Calculated properties

Within r2SCAN meta-GGA, In3Ga4Sn4 in Amm2 is found to have an optical dielectric constant (real part, 633 nm) of -44 and a dielectric loss factor ε″ at 633 nm wavelength of 23.

Within r²SCAN+rVV10, Y<sub>4</sub>GaGeTe<sub>2</sub> in P2/m, No. 10 is found to have an abs(C<sub>Q</sub>) for Ge of 15.5 MHz and a frequency of the uppermost Ge NQR line of 2.57 MHz.

Zr<sub>4</sub>ZnSn in P4/mcc, No. 124 was studied in r2SCAN meta-GGA, where its mean Bader charge on zirconium atoms equals 0.74 e, its mean Bader charge on zinc atoms equals -1.51 e and its mean Bader charge on tin atoms equals -1.46 e.

LaMnNi4 in P-6m2 was studied in r2SCAN meta-GGA, where its formation energy equals -0.2 eV per atom. As measured, LaMnNi4 (P6/mmm) has a formation enthalpy of -32 kcal/mol, or -0.231 eV/atom (298 K, aluminum solution calorimetry).

Within r²SCAN+rVV10, Cs<sub>3</sub>Sb<sub>2</sub>Br<sub>6</sub>Cl<sub>3</sub> in P-3m1, No. 164 is found to have a m*<sub>DOS</sub> (electrons) of 0.55 m₀, an effective density of states in the conduction band at room temperature of 1e+19 cm^-3, an energy separation to the next conduction band of 0.35 eV, a m<sub>h</sub>* of 0.88 m₀, a valence band DOS mass of 1.8 m₀ and an effective density of states for holes at room temperature of 6e+19 cm^-3.

Within r2SCAN meta-GGA, Gd<sub>3</sub>Zn<sub>11</sub> in Immm, No. 71 is found to have an ε<sub>2</sub>^inter(0.5 eV) of 70, an ε<sub>2</sub>^inter(0.75 eV) of 57, an ε<sub>2</sub>^inter(1 eV) of 40, an ε<sub>2</sub>^inter(1.25 eV) of 34, an ε<sub>2</sub>^inter(1.5 eV) of 31 and an ε<sub>2</sub>^inter(2 eV) of 21.

Within r²SCAN+rVV10, RbAuI2Br2 in P21/c is found to have a cell volume per atom of 36 Å³/atom.

Within r2SCAN meta-GGA, La2RuAgIn in P21/m is found to have an optical dielectric constant (real part, 633 nm) of -2.1 and a dielectric loss factor ε″ at 633 nm wavelength of 21.